First-principles data

ZrCr2 (I41/amd), (110) surface, ending in half a plane of Cr over Zr
functional: r2SCAN
work function φ: 3.91 eV

Sc-Fe-Ga compound ScFe6Ga6 (Immm), (010) slab, outermost layer Ga, subsurface 6 Fe
functional: r2SCAN
work function φ: 4.72 eV

uranium tungsten silicide (U2W3Si4) (P2_1/c), (100) slab, outermost layer Si, subsurface U
functional: r2SCAN
work function φ: 3.78 eV

scandium selenide (Sc8Se) (P-62m), (10-10) slab, outermost layer a half layer of Sc2Se, subsurface Sc
functional: r2SCAN
work function φ: 3.54 eV

V3(P2S6)2(13-3) slab (C2), outermost layer 2 P, subsurface 2 S
functional: r²SCAN+rVV10
work function φ: 5.87 eV

CaLaBiFeO6(10-1) slab (Pc), outermost layer O, subsurface O, O and LaBiFe
functional: r2SCAN
work function φ: 4.52 eV

copper magnesium zinc oxide (CuMg6ZnO8) (P4/mmm), (101) slab, outermost layer Mg2O2, subsurface CuMgO2
functional: r2SCAN
work function φ: 3.56 eV

Ba2GaGeN(001) slab (P2_1/m), outermost layer Ba, subsurface Ge
functional: r²SCAN+rVV10
work function φ: 2.21 eV

Ca-Ni-Al compound CaNiAl9 (P6_3/mmc), (10-10) slab, outermost layer Al, subsurface 4 Al
functional: r2SCAN
work function φ: 3.88 eV

platinum silicide (Pt3Si) (C2/m), (110) slab, outermost layer Pt, subsurface Pt2Si
functional: r2SCAN
work function φ: 5.42 eV

Zr-Zn-Ga compound Zr6Zn5Ga (Immm), (001) slab, outermost layer Zr2Zn2, subsurface Zr2Zn2
functional: r2SCAN
work function φ: 4.06 eV

silver platinum gallium oxide (AgPtGaO4) (Imma), (101) slab, outermost layer a half layer of Ga, subsurface Ag
functional: r2SCAN
work function φ: 5.36 eV

clathrate-II CsNa2Si17(100) slab, outermost layer 2 Si, subsurface 4 Si
functional: r2SCAN
work function φ: 3.81 eV

lanthanum rhodium iridium germanide (La2Rh3IrGe4) (P-4m2), (001) slab, outermost layer La, subsurface Ge
functional: r2SCAN
work function φ: 2.35 eV

ordered Ta0.2Nb0.8Mo(001) slab (P4/mmm), outermost layer a half layer of Nb, subsurface Mo and Ta
functional: r2SCAN
work function φ: 3.53 eV

Ba2LaCu2CoO7(100) slab (Pmmm), outermost layer Ba2LaO2, subsurface Cu2CoO5
functional: r2SCAN
work function φ: 1.76 eV

copper aluminum selenide (Cu3AlSe4) (I-42m), (101) slab, outermost layer Cu, subsurface Se, Cu, Se and Al
functional: r2SCAN
work function φ: 5.55 eV

kappa-phase Zr9Mo4B(0001) slab, outermost layer 3 Zr, subsurface Zr3Mo3B
functional: r2SCAN
work function φ: 3.20 eV

Ca-Ga compound Ca3Ga4 (Immm), (101) slab, outermost layer Ca, subsurface Ga
functional: r2SCAN
work function φ: 2.89 eV

strontium palladium germanide (SrPd2Ge2) (I4/mmm), (101) slab, outermost layer Sr, subsurface Pd
functional: r2SCAN
work function φ: 2.04 eV

thallium silver oxide (TlAgO2) (R-3m), (01-12) slab, outermost layer O, subsurface TlAg
functional: r2SCAN
work function φ: 5.57 eV

C40 WAl2(11-21) slab, outermost layer WAl2, subsurface WAl2 and WAl2
functional: r2SCAN
work function φ: 4.57 eV

rock-salt yttrium monoselenide(110) slab (Fm-3m), outermost layer a half layer of YSe, subsurface YSe
functional: r2SCAN
work function φ: 2.46 eV

half-Heusler YPdBi (F-43m), (100) surface, ending in half a plane of Pd over YBi
functional: r2SCAN
work function φ: 3.50 eV

lanthanum zinc rhodium oxide (La2ZnRhO6) (P2_1/c), (11-3) slab, outermost layer O, subsurface 3 O
functional: r2SCAN
work function φ: 5.20 eV

Ca-Ir-In-Sn compound Ca3IrIn3Sn2 (P-62m), (0001) slab, outermost layer In3Sn2, subsurface Ca3Ir
functional: r2SCAN
work function φ: 4.70 eV

Y-Ru-Zn compound Y2RuZn4 (P4/nmm), (001) slab, outermost layer 2 Y, subsurface Y
functional: r2SCAN
work function φ: 2.67 eV

Hf-Rh-Zn compound HfRh4Zn3 (P4/mmm), (101) slab, outermost layer a half layer of Rh, subsurface HfZn
functional: r2SCAN
work function φ: 4.17 eV

Ti2NbSi6 (C222), (001) surface, ending in TiSi2 over NbSi2
functional: r2SCAN
work function φ: 3.82 eV

Ba-Ni-Pd compound Ba6NiPd (P-31c), (0001) slab, outermost layer Ni, subsurface 3 Ba
functional: r2SCAN
work function φ: 2.87 eV

Heusler Cu2HfAl (Fm-3m), (100) surface, ending in half a plane of Cu over HfAl
functional: r2SCAN
work function φ: 4.40 eV

L21 Co2NbAl(111) slab, outermost layer Co, subsurface Al
functional: r2SCAN
work function φ: 3.86 eV